DFT results

rev-vdW-DF2 run on atomic I adsorbed on Ru(0001) precovered with 2.5 acac per nm², 1.59 nm² cell, acac: acetylacetonate finished: shortest bond from adsorbate I to surface Ru = 2.71 Å